According to PBEsol, Mg3Hf3Zr (space group P63/m) has a formation energy of 0.08 eV per atom.
According to optPBE-vdW, the (110) surface of Ce2AuP2O (space group C2/m) (3.9 Å film) has a total magnetic moment per atom of 0.17 μB/atom.
At the PBEsol level, the (010) surface of RbLiCdS2 (space group C2/m) (6.3 Å film) shows a VBM depth below vacuum of 4.44 eV.
At the HISS level, the (100) surface of orthorhombic LaYO3 (space group Pnma) (9.1 Å film) (remark: doubtful: it includes the strain energy of another functional's geometry) shows a specific surface energy of 1.15 J m-2.
According to LDA, a Ni_V center in Mg2VO4 (space group Fd-3m) (1 in 4) (remark: doubtful: it includes the strain energy of another functional's geometry) has a substitution energy of 4.98 eV.
At the r2SCAN level, InGa5N5Sb (space group P3m1) shows an a of 3.231 Å and a unit-cell parameter c of 19.95 Å.
At the HSE06 level, a Cd_In center in InBiO2 (space group R-3m) (1 in 7) shows a density of electronic states g(E) within roughly 0.4 eV on either side of the Fermi level of 0.117 states/eV per atom.
According to PBEsol, CaMgYZn (space group P4mm) has an elastic modulus C13 of 33.38 GPa, an elastic modulus C33 of 43.48 GPa, an elastic modulus C44 of 36.49 GPa, a Poisson's ratio from the Hill-averaged bulk and shear moduli of 0.268, an isotropic aggregate V_P of 4.366 km s⁻¹ and a shear sound speed (polycrystalline) of 2.458 km s⁻¹.
According to r2SCAN+rVV10, a TaV2Fe3(110) slab (space group P4/mmm) (9.9 Å film) has a specific surface energy of 3.23 J m-2.
According to HSEsol, AcHO2 (space group P21/m) (remark: doubtful) has a direction-averaged hole mass m_h (harmonic mean) of 3.486 m0.
According to HSE06, a V_Te^0 center (next to 4 Zn) in MgZn3S3Te (space group P3m1) (48-atom cell, from the pure elements) (remark: doubtful: it includes the strain energy of another functional's geometry) has a formation energy of 2.16 eV.
According to r2SCAN+SOC, a Ru2Rh3Pt4(100) slab (space group C2/m) (21.8 Å film) has a density of electronic states g(E) within roughly 0.2 eV on either side of the Fermi level of 1.311 states/eV per atom.